Formula  Symmetry  Functional  Remark  Energy of mixing from Hf2SnSiO8 and Ti2SnSiO8 in the I-4m2 structure [meV/atom]
HfTiSnSiO8  I-4m2  GGA-PBEsol  doubtful: the cell and its end members may not have kept one structure  -16.50